Simulation summary

ScTaB4 (Pmmm), Nb-on-Sc substitution (NbSc), 1 in 4 by r²SCAN (remark: doubtful: it includes the strain energy of another functional's geometry) -> substitution energy E_sub 1.0 eV
beta-cristobalite SiO2 (I-42d), N-on-O substitution (NO), 1 in 16 by SevenNet-0 (machine-learned potential) -> substitution energy E_sub 5.3 eV
HfSnSe4 (P-3m1), Te-on-Se substitution (TeSe) (next to 3 Hf), 1 in 16 by TPSS (remark: doubtful: it includes the strain energy of another functional's geometry) -> substitution energy E_sub 0.8 eV
RbCd4As3 (R-3m), Se substituting for As (8-fold site), 1 in 12 by PBE (remark: doubtful: it includes the strain energy of another functional's geometry) -> substitution energy E_sub -0.3 eV
L12 Pt3Cd, Pb-on-Cd substitution (PbCd), 1 in 8 by optB88-vdW (remark: doubtful: it includes the strain energy of another functional's geometry) -> substitution energy E_sub 0.9 eV
TiV3Al2C2 (P3m1), Ge-on-Al substitution (Ge_{Al}) (next to 6 Al and 6 V), 1 in 8 by PET-OMat-S (machine-learned potential) -> substitution energy E_sub 0.0 eV
InGaSSe, Cd substituting for In in a sheet, 1 in 9 by MACE-MPA-0 (machine-learned potential) -> substitution energy E_sub 0.4 eV
Sc2GaAlO6 (R3), Zr substituting for Sc (site 2 of 2), 1 in 8 by LDA (remark: doubtful: it includes the strain energy of another functional's geometry) -> substitution energy E_sub 2.7 eV
HfTiN (Cmmm), B substituting for N (next to 4 Hf and 2 Ti), 1 in 8 by SevenNet-0 (machine-learned potential) -> substitution energy E_sub 2.7 eV
Bi3SbSe3Te3 (P1), Pb substituting for Bi (site 1 of 3), 1 in 9 by PBE+D3(BJ) (remark: doubtful) -> substitution energy E_sub 0.1 eV
GeSi7 (R3), As substituting for Si (site 1 of 3), under -1.5% of biaxial strain in the (0001) plane ({111} on the underlying cubic axes), 1 in 28 by LDA (remark: doubtful: it includes the strain energy of another functional's geometry) -> substitution energy E_sub 0.1 eV
H4PF (P63mc), O substituting for F, 1 in 6 by PBEsol -> substitution energy E_sub 2.0 eV
CoNiGeSi3 (R3m), Pt-on-Ni substitution (PtNi), 1 in 4 by PBE -> substitution energy E_sub -0.1 eV
Ca4BiAs (I4mm), P substituting for As, 1 in 5 by LDA (remark: doubtful: it includes the strain energy of another functional's geometry) -> substitution energy E_sub 0.3 eV
Bi2O2S (I4/mmm), Cl-on-O substitution (ClO), 1 in 10 by PBEsol (remark: doubtful) -> substitution energy E_sub 3.1 eV
Ga2AlAsSb2 (P3m1), Te substituting for Sb (next to 3 Al and 1 Ga), 1 in 8 by r²SCAN (remark: doubtful: it includes the strain energy of another functional's geometry) -> substitution energy E_sub 0.2 eV
HfSiO4 (F-43m), Ga-on-Si substitution (GaSi), 1 in 4 by SevenNet-0 (machine-learned potential) -> substitution energy E_sub 4.9 eV
PdTe2 (Pa-3), As-on-Te substitution (AsTe), 1 in 16 by SevenNet-0 (machine-learned potential) (remark: doubtful: it includes the strain energy of another functional's geometry) -> substitution energy E_sub 0.1 eV
La2Mg17 (R-3m), Lu substituting for La, 1 in 4 by PBEsol -> substitution energy E_sub 1.1 eV
Ge2SbGaTe5 (P3m1), Pb-on-Sb substitution (PbSb), 1 in 4 by SevenNet-0 (machine-learned potential) (remark: doubtful: it includes the strain energy of another functional's geometry) -> substitution energy E_sub -0.2 eV
W2Se3Te (P-3m1), Cl-on-Se substitution (ClSe) (site 1 of 3), 1 in 18 by PBE+D3(BJ) -> substitution energy E_sub 1.1 eV
Sn2Si5Ge7 (Cm), Al-on-Si substitution (AlSi) (site 3 of 5), 1 in 15 by PBEsol (remark: doubtful) -> substitution energy E_sub -0.2 eV
TiSi (Cmmm), Mg-on-Ti substitution (MgTi), 1 in 16 by PBEsol -> substitution energy E_sub 1.6 eV
TaTe2 (P63/mmc), P-on-Te substitution (PTe), 1 in 16 by SevenNet-0 (machine-learned potential) (remark: doubtful: it includes the strain energy of another functional's geometry) -> substitution energy E_sub -0.1 eV
CoNi3Si8 (Pmmm), Cu substituting for Ni (site 2 of 2), 1 in 6 by PET-OMat-S (machine-learned potential) -> substitution energy E_sub 1.7 eV
Pb5Sn2S4Se3 (C2), P-on-S substitution (PS) (site 1 of 4), 1 in 8 by PET-MAD-S 1.6 (machine-learned potential) -> substitution energy E_sub 1.2 eV
B3N2P (R32), O-on-N substitution (ON) (site 2 of 2), 1 in 12 by SevenNet-l3i5+D3(BJ) (machine-learned potential) -> substitution energy E_sub -0.6 eV
In2GaAlO6 (R3), Cd-on-Ga substitution (CdGa), 1 in 4 by MACE-MPA-0 (machine-learned potential) -> substitution energy E_sub 2.7 eV
NbP (I41md), Se-on-P substitution (SeP), under -2% of biaxial strain in the (001) plane, 1 in 18 by PET-OMAD-S (machine-learned potential) -> substitution energy E_sub 0.5 eV
KNbF6 (P42/mcm), Mo-on-Nb substitution (MoNb), 1 in 4 by PBEsol (remark: doubtful: it includes the strain energy of another functional's geometry) -> substitution energy E_sub 4.2 eV
B3As2Sb (Imm2), Ge-on-As substitution (GeAs), 1 in 10 by PBE (remark: doubtful: it includes the strain energy of another functional's geometry) -> substitution energy E_sub 0.8 eV
LaCu2Si2 (I4/mmm), Ge-on-Si substitution (GeSi), 1 in 10 by revPBE+D3(BJ) (remark: doubtful: it includes the strain energy of another functional's geometry) -> substitution energy E_sub 0.1 eV